[SevenNet-0 (machine-learned potential)] Mg₂HfSiO₆ (space group R3, no. 146): K_0 = 155 GPa
[optB88-vdW] B2 RuAl (space group Pm-3m): K_0 = 199 GPa; vs lab value: bulk modulus = 208 GPa
[DFT-PBE] PtCd₂ intermetallic (space group Fm3̄m, no. 225): K_0 = 87 GPa
[PET-OMat-S (machine-learned potential)] HfTi₄C₂N₃ (space group Imm2, no. 44): K_0 = 254 GPa
[DFT-PBEsol] full-Heusler Co₂MnSi: K_0 = 246 GPa
[PET-MAD-S 1.6 (machine-learned potential)] HfWCN (space group P4/mmm): K_0 = 268 GPa
[PET-OMat-S (machine-learned potential)] PtTe₂ (platinum ditelluride) (space group Pa3̄, no. 205): K_0 = 86 GPa
[MACE-MPA-0 (machine-learned potential)] barium scandium tantalum oxide (Ba₂ScTaO₆) (space group P4/mmm, no. 123): K_0 = 147 GPa
[PET-OMat-S (machine-learned potential)] cobalt ruthenium silicide (CoRu₃Si₈) (space group R3̄m, no. 166): K_0 = 166 GPa
[DFT-PBE] fcc titanium: K_0 = 111 GPa; vs lab value: Ti (P63/mmc): bulk modulus = 107.3 GPa (300 K)
[MACE-MPA-0 (machine-learned potential)] PtAg5 (space group P-3m1): K_0 = 104 GPa
[Stillinger-Weber (force field)] Cd₈S₄Se₃Te (space group Pm, no. 6): K_0 = 56 GPa